Crystal  Case  Method  Remark  Desorption energy of the product molecule [eV]
Nb(110) with 3.3 F/nm² on the terrace  etch step *NbF3 + *F → NbF4(g) (the Nb is an adatom, and takes F from the terrace), 1.23 nm² cell  rev-vdW-DF2//r2SCAN+rVV10  not checked against measurements; the open-shell product is less sure; the product is barely a minimum  2.77